Simulation summary

CsCl-type NiAl (110) surface, 8.1 Å slab | PBE (remark: doubtful: it includes the strain energy of another functional's geometry) | specific surface energy 1.56 J/m2
In3GaAs2Sb2 (010) surface (Cm, #8), 11.0 Å slab | PBEsol | specific surface energy 0.50 J/m2
HfTi3O8 (C222, #21), point defect F_O (site 1 of 3), substitution level 1/24 | PBEsol | a-axis lattice constant 5.441 Å | lattice parameter b 9.747 Å | lattice parameter c 5.451 Å | mean dopant–neighbour distance over the 3 closest atoms 2.169 Å | relative change in volume per atom 0.569 %
TiO2 (10-11) surface (P3221, #154), 3.9 Å slab | r²SCAN+rVV10 (remark: doubtful: it includes the strain energy of another functional's geometry) | specific surface energy 0.63 J/m2 [experimental value: TiO2 (rutile, P42/mnm): mean surface energy 2.2 J/m² (surface enthalpy)]
PtSSe (P3m1, #156), ultrathin sheet, 5 monolayers | PBEsol | near-Fermi-level density of states (DOS, window half-width ≈ 0.2 eV) 0.144 states/eV per atom
HfNbO4 (P-4m2, #115), point defect Sb_Nb, substitution level 1/4 | PBEsol | a-axis lattice constant 3.587 Å | lattice parameter c 5.115 Å | mean dopant–neighbour distance over the 8 closest atoms 2.356 Å | relative change in volume per atom 4.112 %
CdZn4S3Te2 (11-20) surface (R3m, #160), 8.3 Å slab | PBE | specific surface energy 0.18 J/m2
CeLaTe6 (Amm2, #38), ultrathin sheet, 2 monolayers | LDA (remark: doubtful) | near-Fermi-level density of states (DOS, window half-width ≈ 0.2 eV) 0.770 states/eV per atom | spin polarization near EF 57.02 %